{"formula": "copper(I) chromite", "sg": "R-3m", "case": "in the PdCrO2 lattice", "xc": "LDA", "net magnetization [μB/atom]": 0.75}
{"formula": "L12 FePd3", "sg": "Pm-3m", "case": "(110)-plane biaxial strain: +1.6%", "lab value": "unstrained FePd3 (Cu3Au type, Pm-3m): saturation moment per atom = 1.1 μB (polycrystal, atomically ordered, extrapolated to 0 K, magnetisation)", "xc": "PBEsol", "net magnetization [μB/atom]": 1.08}
{"formula": "MoPF", "sg": "P-6m2", "xc": "LDA", "net magnetization [μB/atom]": 0.04}
{"formula": "bcc elemental iron", "lab value": "saturation moment per atom = 2.22 μB (bulk)", "xc": "LDA", "net magnetization [μB/atom]": 2.05}